First-principles data

| Formula | Symmetry | Theory | E_form [eV per atom] |
|---|---|---|---|
| Pd1 Pt1 Sb6 | C2/m | r2SCAN+rVV10 | -0.26 |